Simulation summary

* monoclinic Pd₄Ni [#12]: SevenNet-0 (machine-learned potential) volume 15 Å³/atom
* monoclinic InGa₃As₂SbP [#6]: LDA volume 24 Å³/atom